Compound	Symmetry	expt.	Method	E_coh (DMC) [eV atom⁻¹]
Ba4ZrN4	P-1	-	diffusion Monte Carlo on cohesion (with LDA's fixed nodes)	4.60
zinc blende AlP	F-43m	cohesive energy 4.26 eV per atom (bulk 3D crystal)	diffusion Monte Carlo on cohesion (with LDA's fixed nodes)	4.21
SbAs3Te6	P2_1/m	-	diffusion Monte Carlo on cohesion (with LDA's fixed nodes)	2.51
Sb2O5	C2/c	cohesive energy 4.2 eV per atom	diffusion Monte Carlo on cohesion (with LDA's fixed nodes)	4.24
Be4AlO4N	R-3m	-	diffusion Monte Carlo on cohesion (with LDA's fixed nodes)	5.97
Mg5Be7As8	P-42m	-	diffusion Monte Carlo on cohesion (with LDA's fixed nodes)	3.09
Al3BC3	P63/mmc	-	diffusion Monte Carlo on cohesion (with LDA's fixed nodes)	5.86
PH4Br	P4/nmm	-	diffusion Monte Carlo on cohesion (with LDA's fixed nodes)	2.60
AlSiCN	P3m1	-	diffusion Monte Carlo on cohesion (with LDA's fixed nodes)	6.11
BeO	P42/mnm	BeO (P63mc): cohesive energy 6.12 eV per atom (heats of formation)	diffusion Monte Carlo on cohesion (with LDA's fixed nodes)	6.06
KCaAsO4·8H2O	Amm2	-	diffusion Monte Carlo on cohesion (with LDA's fixed nodes)	3.83
alpha-B2O3	P3121	cohesive energy 6.4718 eV per atom (hexagonal, 0 K)	diffusion Monte Carlo on cohesion (with LDA's fixed nodes)	6.74
Mg6SiO8	Fm-3m	-	diffusion Monte Carlo on cohesion (with LDA's fixed nodes)	5.40
TeSeO4	P21	-	diffusion Monte Carlo on cohesion (with LDA's fixed nodes)	3.41
MgSi2B12	Cmc21	-	diffusion Monte Carlo on cohesion (with LDA's fixed nodes)	5.64
Al(AsF6)F2	C2/m	-	diffusion Monte Carlo on cohesion (with LDA's fixed nodes)	4.20
antifluorite Be2C	-	cohesive energy 5.12 eV per atom (cubic, atomization energy from thermochemical data at 298 K)	diffusion Monte Carlo on cohesion (with LDA's fixed nodes)	5.05
SiNF	Pca2_1	-	diffusion Monte Carlo on cohesion (with LDA's fixed nodes)	5.69
SiTe2	I-42d	-	diffusion Monte Carlo on cohesion (with LDA's fixed nodes)	3.27
ScPS4	C2/m	-	diffusion Monte Carlo on cohesion (with LDA's fixed nodes)	4.21
MgZr(BO3)2	R-3	-	diffusion Monte Carlo on cohesion (with LDA's fixed nodes)	6.74
cubic Be3N2	-	-	diffusion Monte Carlo on cohesion (with LDA's fixed nodes)	5.19
AlN	-	cohesive energy 266.96 kcal/mol, or 5.7883 eV per atom (enthalpy of atomisation at 298.15 K)	diffusion Monte Carlo on cohesion (with LDA's fixed nodes)	5.84
MgIBr	P3m1	-	diffusion Monte Carlo on cohesion (with LDA's fixed nodes)	2.92